DFT results

Within PBE, InSi2TaO8 [I-4m2, No. 119] is found to have a cell volume per atom of 10.9 Å³ per atom.